We ran r²SCAN on the ScAl2Si2(0001) surface (space group P-3m1, #164) (6.2 Å film) and found that its surface energy per unit area is 1.01 J m-2.